Relaxed structures from a DFT study of BCl3 adsorbed on GaN(0001), with H on three in four of the top Ga atoms

They can include metastable forms and reference structures, such as a clean host or a free molecule. Learned potentials proposed many of the starting structures, and made any amorphous part.

A slab (Ga48H18N48), relaxed in r2SCAN+rVV10 with the first 57 atoms held:
114
Lattice="11.0056 0 0 -5.5028 9.5311 0 0 0 28" pbc="T T F"
H 1.828 0.011 5
H -0.904 1.589 5
H 1.828 3.166 5
H 7.331 3.188 5
H 4.598 4.766 5
H 7.331 6.343 5
H 1.828 6.365 5
H -0.904 7.943 5
H 1.828 9.52 5
N 7.339 0.003 6.02
N 4.586 1.589 5.953
N 10.085 1.589 6.02
N 1.836 3.18 6.02
N 7.339 3.174 6.02
N -0.917 4.766 5.953
N 4.582 4.766 6.02
N -3.667 6.357 6.02
N 1.836 6.351 6.02
N -0.921 7.943 6.02
N 4.586 7.943 5.953
N -3.667 9.528 6.02
Ga 3.708 0.068 6.603
Ga 0.917 1.589 6.64
Ga 6.341 1.589 6.603
Ga 3.708 3.109 6.603
Ga -1.795 3.245 6.603
Ga 0.839 4.766 6.603
Ga 6.42 4.766 6.64
Ga -1.795 6.286 6.603
Ga 3.708 6.422 6.603
Ga 0.917 7.943 6.64
Ga 6.341 7.943 6.603
Ga 3.708 9.463 6.603
N 3.668 0 8.559
N 9.171 0 8.559
N 0.917 1.589 8.559
N 6.42 1.589 8.559
N -1.834 3.177 8.559
N 3.668 3.177 8.559
N 0.917 4.766 8.559
N 6.42 4.766 8.559
N -1.834 6.354 8.559
N 3.668 6.354 8.559
N -4.586 7.943 8.559
N 0.917 7.943 8.559
Ga 1.834 0 9.197
Ga 7.337 0 9.197
Ga -0.917 1.589 9.197
Ga 4.586 1.589 9.197
Ga 1.834 3.177 9.197
Ga 7.337 3.177 9.197
Ga -0.917 4.766 9.197
Ga 4.586 4.766 9.197
Ga -3.668 6.354 9.197
Ga 1.834 6.354 9.197
Ga -0.917 7.943 9.197
Ga 4.586 7.943 9.197
N 1.832 0.006 11.131
N -0.905 1.587 11.132
N 1.823 3.177 11.134
N -0.91 4.771 11.135
N 4.585 4.767 11.13
N -3.659 6.354 11.132
N 1.825 6.353 11.135
N -0.91 7.931 11.134
N 1.833 9.517 11.134
N 4.578 1.585 11.163
N 7.343 3.184 11.161
N 4.587 7.941 11.164
Ga 6.432 1.564 11.731
Ga 9.163 0.025 11.778
Ga 0.924 1.591 11.83
Ga -1.785 3.183 11.775
Ga 3.64 3.204 11.773
Ga 0.914 4.767 11.829
Ga 6.407 4.8 11.779
Ga -1.824 6.347 11.826
Ga 3.642 6.333 11.779
Ga -4.553 7.944 11.778
Ga 0.913 7.928 11.831
Ga -1.85 9.489 11.775
N 9.158 0.01 13.736
N 0.915 1.587 13.74
N 6.429 1.571 13.746
N -1.804 3.166 13.73
N 3.658 3.202 13.728
N 0.919 4.764 13.743
N 6.413 4.784 13.732
N 3.666 6.324 13.737
N -1.833 6.356 13.74
N -4.558 7.941 13.735
N 0.92 7.941 13.741
N -1.848 9.507 13.731
Ga 4.554 1.586 14.008
Ga 7.36 3.195 14.012
Ga 4.592 7.933 14.012
Ga 1.821 0.025 14.495
Ga -0.892 1.581 14.495
Ga 1.8 3.181 14.492
Ga -0.901 4.789 14.489
Ga 4.59 4.761 14.497
Ga 1.811 6.345 14.492
Ga -3.632 6.36 14.496
Ga -0.902 7.919 14.491
Ga 1.836 9.474 14.504
H 7.34 0.051 16.047
H 10.053 1.562 16.041
H 1.882 3.151 16.037
H -0.956 4.733 16.035
H 4.628 4.726 16.044
H 7.296 6.334 16.04
H 1.879 6.377 16.038
H -0.918 7.983 16.037
H -3.662 9.517 16.041
